First-principles data

CO2(ads) on Mo(110); detailed balance with unit sticking on r²SCAN+rVV10//rev-vdW-DF2 (remark: the same calculation in rev-vdW-DF2 missed its lab check on binding energies); log10 of the desorption rate constant in s⁻¹ (200 °C): -2.2; log10 of the desorption rate constant in s⁻¹ (300 °C): 1.1; log10 of the desorption rate constant in s⁻¹ (400 °C): 3.3